Pd2Si in P-62m | RPBE (remark: not checked against measurements; the crystal distorts easily, so it may depend on the cell; may depend on the cell's size) | E_f(V_Si + Si_i) at infinite separation 1.86 eV